Computed values

According to PBEsol ΔSCF on r2SCAN geometries, the Te_P-H_i associate in gallium monophosphide (charge 0, atom: P with 4 Ga at 2.34 to 2.36 Å, 2.9 Å from the defect) (remark: such values missed their lab check, which had only other elements; one k-point can split like atoms by about 0.3 eV) has a P 2p core-level shift relative to the perfect crystal of -0.16 eV.